Computed values

GW (G0W0@PBEsol) run on Cs₂SiF₆ in Fm3̄m, no. 225, biaxially strained by +1% in the (111) plane finished: calculated smallest direct gap = 10.66 eV
LDA run on CuYS₂ (copper yttrium sulfide) in P4̄m2, no. 115 finished: calculated smallest direct gap = 1.629 eV
LDA run on CTe2 in Pbcn, +2.4% biaxial strain in the (001) plane, other dimensions held finished: calculated smallest direct gap = 1.249 eV
DD-r2SCANH run on C6H6N4O2 in P-1 finished: calculated smallest direct gap = 5.928 eV